First-principles data

We ran PBEsol on HSE06 geometries on Mg on the B site paired with O on the N site in h-boron nitride (at the measured lattice, charge +1, spin 1/2, about Cs symmetry, nucleus: B with 3 N at 1.42 to 1.45 Å, 1.42 Å from the atom with the most spin, mean of 2 alike) and found that its isotropic ¹¹B hyperfine coupling a is -7.39 MHz, its axial ¹¹B hyperfine coupling b (A∥ = a + 2b) is 2.32 MHz, its quadrupole coupling eQVzz/h of ¹¹B is 3.49 MHz and its net spin on the atom (in its Voronoi cell) is 0.005 electrons.